DFT results

Compound & Case & Theory & Smallest bonded C–H distance [Å] & d$_{max}$(C–H) [Å] & C-N bond distance [Å] \\
\hline
pristine bixbyite-type In$_{2}$O$_{3}$(111) & C atom (bonded to 3 H and N; 4.9 Å above the adsorbate-free surface's top heavy atom; one of 2 alike) of intact adsorbed Hf(NEtMe)4, adsorbed at an areal density of 0.56/nm² & r2SCAN+rVV10 & 1.09 & 1.10 & 1.46 \\